| formula | case | theory | maximum principal long-wavelength index of refraction | effective single-oscillator energy [eV] |
|---|---|---|---|---|
| double perovskite Ba$_{2}$CaTeO$_{6}$ | gap: own | r2SCAN, with independent particles | 1.95 | 9.6 |